Compound  Space group  System  Method  Remark  Surface energy [J/m2]
BaFeP(100)  P4/nmm  d_slab = 5.7 Å  PET-OMat-S (machine-learned potential)  -  0.74
VCr(111)  Fd-3m  d_slab = 13.3 Å  DFT (LDA)  doubtful: it includes the strain energy of another functional's geometry  3.60
Sc5AsSe5(100)  C2/m  d_slab = 17.1 Å  DFT-PBEsol  -  1.35
elpasolite Rb2NaCrF6(110)  -  d_slab = 11.9 Å  DFT (LDA)  doubtful: it includes the strain energy of another functional's geometry  0.60
La2SbO2  I4/mmm  (101) surface, 11.5 Å film  DFT-HSE06  doubtful: it includes the strain energy of another functional's geometry  0.63
CoNiCu4(11-20)  P3m1  d_slab = 5.0 Å  DFT-r2SCAN  doubtful: it includes the strain energy of another functional's geometry  2.02
SrOs2O6(10-11)  P-31m  d_slab = 10.2 Å  vdW-DF3-opt2  doubtful: it includes the strain energy of another functional's geometry  0.94
strontium selenite(100)  P21/m  d_slab = 16.9 Å  DFT-HSE06  doubtful: it includes the strain energy of another functional's geometry  0.58
MgAu2AgAl2(10-10)  P-3m1  d_slab = 11.6 Å  DFT-PBEsol  -  1.29
Fe2Pd5(001)  C2/c  d_slab = 3.5 Å  EAM (force field)  -  2.02
Fe2Co3Ni2(100)  C2/m  d_slab = 7.7 Å  DFT-PBEsol  -  2.94
RuPt5  P4/mmm  (101) surface, 8.0 Å film  LDA (VWN)  doubtful: it includes the strain energy of another functional's geometry  2.55
La3Pd2Sn4(010)  C2/m  d_slab = 7.0 Å  r2SCAN+SOC  doubtful: it includes the strain energy of another functional's geometry  1.02
Au5Sn2Sb2  C2/m  (010) surface, 4.4 Å film  DFT-PBEsol  doubtful: the cells may differ in a second way, such as a distortion that only some of them made, so their differences needn't come from the stated change  0.42
ScZrRuCo(110)  P4mm  d_slab = 4.5 Å  DFT-HSE06  doubtful: it includes the strain energy of another functional's geometry  2.12
Ir2Co3Ag(11-20)  P3m1  d_slab = 4.0 Å  DFT-r2SCAN  -  2.25
NaGdSe2(11-20)  R-3m  d_slab = 6.2 Å  DFT-r2SCAN  -  0.87
V5Pd  C2/m  (110) surface, 11.4 Å film  DFT-PBEsol  -  2.75
BaCoF6  R-3m  (11-20) surface, 10.9 Å film  MS0  doubtful: it includes the strain energy of another functional's geometry  0.10
CsYHgSe3(110)  Cmcm  d_slab = 8.1 Å  DFT-HSE06  -  0.28
AgCu9(100)  Cmmm  d_slab = 5.5 Å  EAM (force field)  -  1.26
Sc3AuO6  P-1  (100) surface, 12.7 Å film  MACE-MPA-0 (machine-learned potential)  -  1.31
Ti2CoGa  P4/mmm  (110) surface, 5.9 Å film  DFT (LDA)  doubtful: it includes the strain energy of another functional's geometry  1.97
TaNb4Ge3  I4/mcm  (101) surface, 9.1 Å film  DFT-r2SCAN  -  1.95